Calculated properties

| formula | case | functional | remark | binding energy (positive if bound) relative to interstitial H 6.5 Å into the orthorhombic Hf0.5Zr0.5O2 (Fermi level at the VBM of orthorhombic Hf0.5Zr0.5O2) [eV] |
|---|---|---|---|---|
| an O vacancy with added H near the interface of orthorhombic Hf0.5Zr0.5O2(100) on amorphous Al2O3 | 0.0 Å into the amorphous Al2O3 from interface 1 | r2SCAN | one site in one model; a lower structure may be missing; the passivant doesn't stay bonded at the defect; its depth differs with its charge; not checked against measurements | 0.80 |